DFT results

Formula	Space group	Case	Theory	Remark	Result
Mg3Y3Pd2Au	P-62m, #189	-	r2SCAN-L	-	DOS within ~0.2 eV of EF 0.822 states/eV per atom
Zr8N2O	C2/m	(010) surface, 11.5 Å film	r2SCAN+rVV10	-	DOS within ~0.2 eV of EF 0.712 states/eV per atom
CoCuSn4	-	(11-20) film, about 9 Å thick ({110} on the underlying cubic axes), with Ag for the outermost Sn	r2SCAN meta-GGA	doubtful	DOS within ~0.2 eV of EF 0.485 states/eV per atom; spin polarization near EF -5.52 %; largest on-site spin moment 1.924 μB
ScRhCuAl	F-43m	(110) surface, 6.5 Å film	HSE06 hybrid DFT	-	DOS within ~0.2 eV of EF 0.485 states/eV per atom
Hf2Ti2Se7Te	Pm	sheet, 2 layers	rVV10	-	DOS within ~0.2 eV of EF 0.287 states/eV per atom
BaAg2Bi2	P4/nmm	(100) surface, 9.9 Å film	DFT (PBEsol)	-	DOS within ~0.2 eV of EF 0.470 states/eV per atom
RuPt4Pd3	I4/mmm, #139	-	DFT (PBEsol)	-	DOS within ~0.2 eV of EF 1.530 states/eV per atom; modulus of rigidity (Hill average) 93.95 GPa; VRH-averaged elastic modulus E 251.8 GPa; C11 351.8 GPa; C12 225.4 GPa; C13 216.8 GPa
ScIrBi	F-43m, #216	-	vdW-DF-cx	-	DOS within ~0.2 eV of EF 0.868 states/eV per atom; mean magnitude of the group velocity on the Fermi surface 3.812 10⁵ m/s